Calculated properties

With HSE, we obtain for monoclinic Ca2ZnNAs(010) surface (P21/m, #11) (7.6 Å thick film) a surface energy per unit area of 1.0 J m⁻².
Calculations on monoclinic scandium dioxide(010) surface (C2/m, #12) (10.1 Å thick film) with DFT-LDA (remark: doubtful: it includes the strain energy of another functional's geometry) yield a surface energy per unit area of 1.7 J m⁻².
Calculations on the (11-20) surface of Rh2Sn3 (P63/mmc) (8.3 Å film) with GGA-PBEsol yield a surface energy per unit area of 1.2 J m⁻².
Calculations on monoclinic ordered YSc1.5Ga0.5N3(100) surface (C2/m, #12) (6.9 Å thick film) with r²SCAN yield a surface energy per unit area of 0.9 J m⁻².
With r²SCAN, we obtain for orthorhombic Sr-Sn compound Sr2Sn(001) surface (Pnma, #62) (10.0 Å thick film) a surface energy per unit area of 0.6 J m⁻².
With WC, we obtain for Heusler ZrPd2In(110) surface (9.2 Å thick film) (remark: doubtful: it includes the strain energy of another functional's geometry) a surface energy per unit area of 1.5 J m⁻².
With WC, we obtain for tetragonal Sr-Pt-Ga-Al compound SrPt2GaAl(100) surface (I-4m2, #119) (4.2 Å thick film) (remark: doubtful: it includes the strain energy of another functional's geometry) a surface energy per unit area of 1.3 J m⁻².
With MACE-MPA-0 (machine-learned potential), we obtain for monoclinic cobalt titanium rhodium selenide CoTiRhSe4(010) surface (Cm, #8) (7.0 Å thick film) a surface energy per unit area of 0.5 J m⁻².